compound  symmetry  case  functional  remark  substitution energy E<sub>sub</sub> [eV]
Li3NbO4  I-43m  Sc substituting for Nb, 1 in 4  HSE06  -  4.44
C14 NbCo<sub>2</sub>  -  Ta<sub>Nb</sub>, sublattice concentration 1/12  PBEsol  -  -0.19
NbS  P3m1  Pd<sub>Nb</sub>, sublattice concentration 1/18  HSE06  doubtful: it includes the strain energy of another functional's geometry  0.67
TiRu2IrCo4  C2/m  Zn substituting for Co (site 1 of 3), 1 in 16  MACE-MPA-0 (machine-learned potential)  -  0.06
CdZnSeTe  I2<sub>1</sub>2<sub>1</sub>2<sub>1</sub>  Bi<sub>Se</sub> (site 2 of 2), sublattice concentration 1/8  HSE06  doubtful: it includes the strain energy of another functional's geometry  2.55
U<sub>3</sub>As<sub>4</sub>  I-43d  Pb<sub>As</sub>, sublattice concentration 1/16  PET-OMat-S (machine-learned potential)  -  2.49
Y<sub>2</sub>RuAgC  P4/mmm  Zr<sub>Y</sub>, sublattice concentration 1/12  PBEsol  -  0.24
HfPt2S3Se3  P3m1  Bi substituting for Se (site 2 of 3), 1 in 12  PET-OMat-S+D3(BJ) (machine-learned potential)  -  2.43